Calculated properties

Formula, Case, Functional, Remark, ¹⁷O quadrupolar coupling constant C_Q [MHz]
amorphous InGaZnO4 of low density (4.75 g/cm³), "O atom (bonded to 2 In and 1 Zn at 1.92 to 2.18 Å), defect-free, quenched sample 6", r²SCAN with semicore states, such values missed their lab check; a learned potential made the glass, 3.97